Calculated properties

At the PBEsol level, a (001)-oriented ordered Si$_{0.5}$Sn$_{0.5}$ surface (P4$_3$22) (H-capped slab of thickness 11.9 Å) shows a computed E$_{gap}$ of 0.9 eV.
At the HISS level, a (10-10)-oriented FeCoSi surface (P-62m) (film 20.3 angstroms in thickness) shows a computed E$_{gap}$ of 0.0 eV.
At the HSE06 level, a (100)-oriented NaMg$_2$AlSe$_4$ surface (I-42m) (film 15.7 angstroms in thickness) shows a computed E$_{gap}$ of 2.5 eV.
At the SCAN0 level, MgZn$_3$Cd$_2$S$_4$Se$_2$ (P1) shows a computed E$_{gap}$ of 3.7 eV.
According to HSE06, a (111) surface slab of YbPb$_3$ (thickness of about 8 Å, with substitution of the outermost Pb by Sn) has a computed E$_{gap}$ of 0.0 eV.
At the HSE06 level, Ta$_3$MoIr$_8$Co$_4$ (Cm) shows a computed E$_{gap}$ of 0.0 eV.
According to SOGGA, a (110) surface slab of CaYS$_2$ (slab thickness ca. 11 Å, Miller indices {100} in the underlying cubic lattice, Cd substitution at the outermost Ca positions) has a computed E$_{gap}$ of 0.0 eV.
When bulk In2Te3 (α, F-43m) is measured, the band gap is 1.1 eV (298 K). At the r2SCAN+D3(BJ) level, a 2D slab of In$_2$Te$_3$ (P1) (thickness 1 layer) shows a computed E$_{gap}$ of 1.1 eV.